Simulation summary

crystal  symmetry  method  remark  net magnetic moment [μB per atom]
SrLa2CoO6  Cmmm  r2SCAN+U  -  0.00
Hf2Mo  Cmcm  r2SCAN  -  0.00
PtIn2  Fm-3m  r2SCAN  -  0.00
CoGaVO4  Imma  r2SCAN+U  -  0.14
ordered Hg0.2Cd0.8Te  R3m  r2SCAN+rVV10  -  0.00
LaMgNiN3  P21/m  r2SCAN  -  0.00
Cu3ZnO4  Fm-3m  r2SCAN  -  0.12
ScTi4Mn2  I4/mmm  PBEsol  the magnetic order is undecided  0.00